* SiHCl3(ads) → SiCl3(ads) + H(ads) on WSi2(112) (tetragonal, Si termination, Cl precoverage 8.0 nm⁻²), slab area 1.24 × 10⁻¹⁴ cm² per cell: harmonic transition-state theory on optB88-vdW//rev-vdW-DF2 (remark: the same calculation in rev-vdW-DF2 missed its lab check on clean surfaces' barriers; the surface itself rearranges; counts from the reactant's rearranged layer; the top may be too high, as its layer is in a higher form than the reactant's; may include a further rebuilding of the surface; may be too fast, as any rise to the separated fragments isn't counted) decadic logarithm of the reactive sticking coefficient at 300 °C in the absence of blocking by the layer -27.2